Simulation summary

[HSE06 on r2SCAN geometries] hexagonal silicon carbide [P6₃mc], substitutional W on the Si site at the Si-core 30° Shockley partial in the basal plane, 4H polytype, Burgers vector 1/3⟨1-100⟩, line along ⟨11-20⟩, glide plane (0001), core structure: glide set, with its core atoms paired along the line, one defect per 12.3 Å of line (remark: not checked against measurements): (0/-1) transition level above the bulk valence band maximum for the defect in bulk material = 3.13 eV
[DFT-r2SCAN] cubic gallium arsenide [F-43m], Ni substituting for Ga at the Ga core of a 90° Shockley partial, Burgers vector 1/6⟨112⟩, line along ⟨110⟩, glide plane (111), core structure: glide set, with the double-period reconstruction, one defect per 16.0 Å of line (remark: not checked against measurements): charge transition level ε(+2/0) at the dislocation core, relative to the bulk VBM = 0.35 eV, (0/-1) transition level above the bulk valence band maximum for the defect in bulk material = 0.29 eV
[HSE06 on r2SCAN geometries] cubic indium phosphide [F-43m], Te substituting for P at the P core of a 90° Shockley partial, Burgers vector 1/6⟨112⟩, line along ⟨110⟩, glide plane (111), core structure: glide set, with the double-period reconstruction, one defect per 16.7 Å of line (remark: not checked against measurements; includes the potential of a charged line, which depends on the cell): charge transition level ε(+1/-1) at the dislocation core, relative to the bulk VBM = 0.92 eV